RbBCl4 [P-421c] by hybrid DFT (HSE06) → computed E_g^dir 7.06 eV, computed band gap with SOC 7.05 eV
Zr4CuZn [I422, No. 97] by DFT (r2SCAN) → plasma frequency 3.04 eV, rms electron group velocity at E_F 2.34 ×10⁵ m/s, figure of merit ρ_0λ 13.5 ×10⁻¹⁶ Ω m², smallest intraband plasma frequency 2.57 eV, largest intraband plasma frequency 3.25 eV, figure of merit ρλ along the optimal transport axis 11.9 ×10⁻¹⁶ Ω m²
Sc2AuGe [P21/m] by DFT (r2SCAN) → absorptive part of the interband relative permittivity at 0.5 eV 33, absorptive part of the interband relative permittivity at 0.75 eV 17, absorptive part of the interband relative permittivity at 1 eV 17, absorptive part of the interband relative permittivity at 1.25 eV 17, absorptive part of the interband relative permittivity at 1.5 eV 23, absorptive part of the interband relative permittivity at 2 eV 18
KZn(HPO4)(H2PO4)·H2O [P-1, No. 2] by r2SCAN shifted to the HSE06 gap → threshold energy for direct absorption of 1 per micrometer 7.19 eV, computed onset energy in excess of the band gap E_g 0.67 eV, threshold energy for direct absorption of 10 per micrometer 8.13 eV, direct contribution to the absorption coefficient at 589 nm 0.00 per μm, photovoltaic efficiency limit of a 0.5 μm film from direct optical transitions 0.0 %
Ta2Ni2Pt [P4/mbm, No. 127] by DFT (r2SCAN) (remark: metallic, and in good metals electrons carry most of the heat) → K/G 2.18, longitudinal sound velocity 5.14 km/s, transverse acoustic velocity 2.74 km/s, average sound velocity 3.06 km/s, Θ_D 376 K, minimum lattice thermal conductivity 1.0 W m⁻¹ K⁻¹
C2H12F6N6Zr [P-1, No. 2] by r2SCAN+rVV10 → distance to the convex hull 0.0 meV/atom, E_coh per atom 4.38 eV/atom, mass per unit volume 2.21 g/cm³
Y6Ge2As3Te [C2/m, No. 12] by r2SCAN+rVV10 → E_f -1.50 eV/atom
MgRh4Zn2Al [P4/mmm, No. 123] by DFT (r2SCAN) → C11 313 GPa, C12 99.0 GPa, C13 132 GPa, C33 266 GPa, C44 106 GPa, C66 71.2 GPa